Computed values

Within r2SCAN meta-GGA, LaPd6Au6 in Immm is found to have a mean atoms-in-molecules (AIM) basin volume for La of 20.2 Å³, a mean atoms-in-molecules (AIM) basin volume for Pd of 15.7 Å³ and a mean atoms-in-molecules (AIM) basin volume for Au of 19.6 Å³. Within r2SCAN+rVV10, ZnMnTeSe in R3m is found to have a mean atoms-in-molecules (AIM) basin volume for Zn of 15.9 Å³, a mean atoms-in-molecules (AIM) basin volume for Mn of 16.0 Å³, a mean atoms-in-molecules (AIM) basin volume for Te of 39.6 Å³ and a mean atoms-in-molecules (AIM) basin volume for Se of 34.3 Å³. Cs2PuI5Cl in Cm was studied in r2SCAN+U, where its mean atoms-in-molecules (AIM) basin volume for Cs equals 42.8 Å³, its mean atoms-in-molecules (AIM) basin volume for Pu equals 20.4 Å³, its mean atoms-in-molecules (AIM) basin volume for I equals 54.0 Å³ and its mean atoms-in-molecules (AIM) basin volume for Cl equals 38.5 Å³. TlCd2PaO6 in R3 was studied in r2SCAN meta-GGA, where its mean atoms-in-molecules (AIM) basin volume for Tl equals 15.7 Å³, its mean atoms-in-molecules (AIM) basin volume for Cd equals 15.2 Å³, its mean atoms-in-molecules (AIM) basin volume for Pa equals 15.8 Å³ and its mean atoms-in-molecules (AIM) basin volume for O equals 13.7 Å³.